Simulation summary

[HSE06] Rb4PtAs2 [R-3m], (11-20) surface, 5.8 Å film: vacuum work function = 1.38 eV
[r2SCAN+SOC] orthorhombic CNNb2 (110) surface [Cmc21, #36], 8.2 Å thin film: vacuum work function = 2.86 eV
[HSE12] M-GdO4Ta (010) surface, 5.5 Å thin film: valence band maximum below the vacuum level = 8.37 eV
[r2SCAN] Ga3Al2As3Sb2 [Cm], Te substituting for As (next to 1 Al and 3 Ga), 1 in 9 (remark: doubtful): substitution energy E_sub = 1.09 eV